First-principles data

Within optB88-vdW, RbPtO6Cl [P312] (-0.5% axial strain in the [0001] direction) is found to have a volume per atom of 15.0 A^3/atom.

Within MACE-MPA-0 (machine-learned potential), Sr2PtO4 [Cmmm] is found to have a lowest zone-centre optic mode frequency (negative when imaginary) of 86.59 cm^-1.

Within r²SCAN, MgHgZnCdTe4 [Cm] (-1% biaxial strain in the (010) plane) is found to have an E_strain of 1.370 meV per atom and a mean in-plane stress σ∥ (positive = tensile) of -0.659 GPa.

BaAg2SiSe4 [I-42m] (+1% (001) biaxial strain) was studied in GGA-PBEsol, where its volume per atom equals 25.4 A^3/atom.

Within r²SCAN, InAl2PAs2 [I-4m2] (under an applied pressure of 3 GPa) is found to have a volume per atom of 22.8 A^3/atom.

BaMn2Sn2 [I4/mmm] was studied in GGA-PBEsol (remark: doubtful: a reported test of magnetic order or of stability may not show what is said of it), where its lowest zone-centre optic mode frequency (negative when imaginary) equals 25.62 cm^-1.

Within HSE, silver aluminum ditelluride [I-42d] (ε = +1.6% along [110], all other strain components zero) is found to have a calculated minimum direct band gap of 1.989 eV. Measurements on unstrained AgAlTe2 (I-42d) find a band gap of 2.27 eV.

LiAgInCl3 [Imm2] was studied in MACE-MPA-0 (machine-learned potential), where its volume per atom equals 25.1 A^3/atom.

LiNCO [Cmcm] was studied in HSE06+D3(BJ), where its calculated energy gap equals 5.91 eV.

YNi2Si2 [I4/mmm] (-2% (110) biaxial strain) was studied in r²SCAN, where its lowest zone-centre optic mode frequency (negative when imaginary) equals 120.7 cm^-1.

Within GGA-PBEsol, ordered ZrTa0.5Nb2.5Se6 [P1] is found to have a shear modulus (VRH average) of 37.07 GPa, an E_VRH of 90.62 GPa, a Poisson's ratio (Voigt–Reuss–Hill average) of 0.222, a longitudinal wave speed cL in a polycrystal of 4.022 km/s and a transverse sound velocity vt of the polycrystalline aggregate of 2.403 km/s.

Ta3NbAsN3 [Cm] was studied in PET-OMAD-S (machine-learned potential), where its bulk elastic modulus equals 267 GPa.